Simulation summary

When the (100) surface of TaIrO4 [C2/m] (17.8 Å film) is calculated with DFT (LDA) (remark: doubtful: it includes the strain energy of another functional's geometry), the surface energy σ is 1.84 J m-2.

We ran MS-B86bl on LaGd5PtMg2 [Amm2] (remark: doubtful: it includes the strain energy of another functional's geometry) and found that its formation energy per atom is -0.27 eV atom⁻¹.